With r2SCAN+rVV10, we obtain for (In, Nb):HfO2, antipolar orthorhombic Pbca, In/(all cations) = 6.25%, Nb/(all cations) = 6.25% (zero pressure, one Hf28In2Nb2O64 SQS) a mean Bader charge on In atoms of 2.04 e, a mean Bader charge on Hf atoms of 2.73 e, a mean Bader charge on Nb atoms of 2.89 e and a mean Bader charge on O atoms of -1.35 e.

Calculations on amorphous In-W-Zn oxide (In:W:Zn = 3:1:2) with r2SCAN (remark: a learned potential made the glass; not checked against measurements) yield a mean Bader charge on In of 1.96 e, a mean Bader charge on W of 3.07 e, a mean Bader charge on Zn of 1.33 e and a mean Bader charge on O of -1.22 e.